RuAuF6 in R-3m | hybrid DFT (HSE06) (remark: doubtful: it includes the strain energy of another functional's geometry) | formation enthalpy -1.45 eV atom⁻¹
HfGeO4 in Cmmm | SevenNet-0+D3(BJ) (machine-learned potential) | formation enthalpy -2.64 eV atom⁻¹